First-principles data

| crystal | space group | case | functional | remark | result |
|---|---|---|---|---|---|
| anatase (TiO2) | - | substitutional Si impurity at the O site (Si_O), chemical potentials referenced to the elemental phases | rev-vdW-DF2 with HSE06 band edges | an unsure finite-size correction; not checked against measurements | formation energy (EF = Eg/2) -4.65 eV; thermodynamically stable charge state at EF = E_VBM + Eg/2 6 e |
| rhombohedral YOF | R-3m | P on Y's site, with the pure elements as reservoirs | rev-vdW-DF2 with HSE06 band edges | not checked against measurements | formation energy (EF = Eg/2) 6.09 eV; thermodynamically stable charge state at EF = E_VBM + Eg/2 2 e |
| C-type Sc2O3 | - | substitutional S impurity at the O site (S_O), chemical potentials referenced to the elemental phases | HSE06 | not checked against measurements | formation energy (EF = Eg/2) 4.64 eV; thermodynamically stable charge state at EF = E_VBM + Eg/2 0.00 e; defect formation energy ΔHD,q (q = +4, EF = EV) -2.59 eV; defect formation energy ΔHD,q (q = +2, EF = EV) 0.57 eV; defect formation energy ΔHD,q (q = 0, EF = EV) 4.64 eV |
| zinc-blende AlAs | - | substitutional Cd impurity at the Al site (Cd_Al), chemical potentials referenced to the elemental phases | rev-vdW-DF2 with HSE06 band edges | not checked against measurements | formation energy (EF = Eg/2) 1.41 eV; thermodynamically stable charge state at EF = E_VBM + Eg/2 -1 e |
| ZrO2 | Pca2_1 | substitutional Cl impurity at the O site (Cl_O), site 4a, first shell 3 × Zr and 1 × O at 2.23 Å on average, μi = μi(elemental) | r²SCAN with HSE06 band edges | not converged with the cell's size; not checked against measurements | formation energy (EF = Eg/2) 3.51 eV; thermodynamically stable charge state at EF = E_VBM + Eg/2 1 e |
| rutile SnO2 | P4_2/mnm | Pd interstitial (Pd_i), chemical potentials referenced to the elemental phases | HSE06 | a lower state may be missing; a hybrid suits this metal reservoir poorly; not checked against measurements | formation energy (EF = Eg/2) 2.28 eV; thermodynamically stable charge state at EF = E_VBM + Eg/2 2 e; defect formation energy ΔHD,q (q = +4, EF = EV) -2.37 eV; defect formation energy ΔHD,q (q = +3, EF = EV) -1.77 eV; defect formation energy ΔHD,q (q = +2, EF = EV) -0.58 eV; defect formation energy ΔHD,q (q = +1, EF = EV) 1.75 eV |
| α-SnO | - | substitutional Li impurity at the Sn site (Li_Sn), chemical potentials referenced to the elemental phases | rev-vdW-DF2 with HSE06 band edges | an unsure finite-size correction; not checked against measurements | formation energy (EF = Eg/2) -1.42 eV; thermodynamically stable charge state at EF = E_VBM + Eg/2 -1 e |
| YAl3N4 | Cm | As on Y's site, an ordered alloy, with the pure elements as reservoirs | HSE06 | a hybrid suits this metal reservoir poorly; not checked against measurements | formation energy (EF = Eg/2) 2.48 eV; thermodynamically stable charge state at EF = E_VBM + Eg/2 2 e; defect formation energy ΔHD,q (q = +2, EF = EV) -1.26 eV; defect formation energy ΔHD,q (q = 0, EF = EV) 4.29 eV |
| trigonal Te | - | S substitutional (S_Te), chemical potentials referenced to the elemental phases | rev-vdW-DF2 with HSE06 band edges | an unsure finite-size correction; not checked against measurements | formation energy (EF = Eg/2) 0.20 eV; thermodynamically stable charge state at EF = E_VBM + Eg/2 0.00 e |
| 4H-SiC | P63mc | Cu on Si's site, on the 2b site with 4 C neighbours at a mean 1.89 Å, with the pure elements as reservoirs | HSE06 | not checked against measurements | formation energy (EF = Eg/2) 5.48 eV; thermodynamically stable charge state at EF = E_VBM + Eg/2 -1 e; defect formation energy ΔHD,q (q = +1, EF = EV) 5.63 eV; defect formation energy ΔHD,q (q = 0, EF = EV) 5.77 eV; defect formation energy ΔHD,q (q = -1, EF = EV) 7.05 eV; defect formation energy ΔHD,q (q = -2, EF = EV) 8.91 eV |
| ordered Sc0.125Al0.875N | Cm | substitutional Zr impurity at the Sc site (Zr_Sc), chemically ordered alloy, elemental reservoirs (Δμi = 0 for all species) | rev-vdW-DF2 with HSE06 band edges | not checked against measurements | formation energy (EF = Eg/2) 0.65 eV; thermodynamically stable charge state at EF = E_VBM + Eg/2 1 e |
| h-BN | - | substitutional O impurity at the N site (O_N), chemical potentials referenced to the elemental phases | r²SCAN+rVV10 with HSE06 band edges | not checked against measurements | formation energy (EF = Eg/2) -0.34 eV; thermodynamically stable charge state at EF = E_VBM + Eg/2 1 e |
| zinc-blende ZnSe | F-43m | S on Se's site, with the pure elements as reservoirs | HSE06 | not checked against measurements | formation energy (EF = Eg/2) -0.18 eV; thermodynamically stable charge state at EF = E_VBM + Eg/2 0.00 e; defect formation energy ΔHD,q (q = 0, EF = EV) -0.18 eV |
| wurtzite CdS | - | substitutional Ga impurity at the Cd site (Ga_Cd), chemical potentials referenced to the elemental phases | r²SCAN+rVV10 with HSE06 band edges | not checked against measurements | formation energy (EF = Eg/2) -0.44 eV; thermodynamically stable charge state at EF = E_VBM + Eg/2 1 e |
| bixbyite In2O3 | Ia-3 | P on In's site, on the 24d site with 6 O neighbours at a mean 2.19 Å, with the pure elements as reservoirs | r²SCAN with HSE06 band edges | not checked against measurements | formation energy (EF = Eg/2) -2.29 eV; thermodynamically stable charge state at EF = E_VBM + Eg/2 2 e |
| CuAu-ordered GaAlAs2 | P-4m2 | H on As's site, an ordered alloy, with the pure elements as reservoirs | HSE06 | not checked against measurements | formation energy (EF = Eg/2) 3.41 eV; thermodynamically stable charge state at EF = E_VBM + Eg/2 0.00 e; defect formation energy ΔHD,q (q = +2, EF = EV) 1.99 eV; defect formation energy ΔHD,q (q = 0, EF = EV) 3.41 eV; defect formation energy ΔHD,q (q = -2, EF = EV) 6.12 eV |
| Ge-I | - | Zn interstitial (Zn_i), chemical potentials referenced to the elemental phases | r²SCAN with HSE06 band edges | an unsure finite-size correction; a lower state may be missing; not checked against measurements | formation energy (EF = Eg/2) 2.65 eV; thermodynamically stable charge state at EF = E_VBM + Eg/2 0.00 e |
| ordered In0.75Al0.25As | P-43m | substitutional P impurity at the In site (P_In), chemically ordered alloy, elemental reservoirs (Δμi = 0 for all species) | HSE06 | not checked against measurements | formation energy (EF = Eg/2) 2.07 eV; thermodynamically stable charge state at EF = E_VBM + Eg/2 2 e; defect formation energy ΔHD,q (q = +2, EF = EV) 1.04 eV; defect formation energy ΔHD,q (q = +1, EF = EV) 1.74 eV; defect formation energy ΔHD,q (q = 0, EF = EV) 2.69 eV |
| Al7BN8 | Cm | substitutional In impurity at the B site (In_B), chemically ordered alloy, elemental reservoirs (Δμi = 0 for all species) | rev-vdW-DF2 with HSE06 band edges | not converged with the cell's size; not checked against measurements | formation energy (EF = Eg/2) 1.00 eV; thermodynamically stable charge state at EF = E_VBM + Eg/2 0.00 e |
| gamma-InSe | R3m | substitutional Sb impurity at the Se site (Sb_Se), at the 3a Wyckoff position, CN = 3 (In), d_avg = 2.65 Å, Δμi = 0 for all exchanged species, referenced to the pure elements | HSE06 | not checked against measurements | formation energy (EF = Eg/2) 1.86 eV; thermodynamically stable charge state at EF = E_VBM + Eg/2 -1 e; defect formation energy ΔHD,q (q = 0, EF = EV) 2.17 eV; defect formation energy ΔHD,q (q = -1, EF = EV) 2.44 eV |
| quartz-type GeO2 | - | substitutional Ta impurity at the Ge site (Ta_Ge), chemical potentials referenced to the elemental phases | r²SCAN with HSE06 band edges | not checked against measurements | formation energy (EF = Eg/2) -4.39 eV; thermodynamically stable charge state at EF = E_VBM + Eg/2 1 e |
| 2H-WSe2 | - | substitutional Er impurity at the W site (Er_W), chemical potentials referenced to the elemental phases | r²SCAN+rVV10 with HSE06 band edges | the guest's 4f shell is frozen; not checked against measurements | formation energy (EF = Eg/2) -0.68 eV; thermodynamically stable charge state at EF = E_VBM + Eg/2 -1 e |
| rutile MgF2 | - | substitutional Ta impurity at the Mg site (Ta_Mg), chemical potentials referenced to the elemental phases | rev-vdW-DF2 with HSE06 band edges | an unsure finite-size correction; not checked against measurements | formation energy (EF = Eg/2) 4.29 eV; thermodynamically stable charge state at EF = E_VBM + Eg/2 2 e |
| WO3 | P21/c | interstitial B, with the pure elements as reservoirs | r²SCAN with HSE06 band edges | a lower state may be missing; not checked against measurements | formation energy (EF = Eg/2) -5.82 eV; thermodynamically stable charge state at EF = E_VBM + Eg/2 3 e |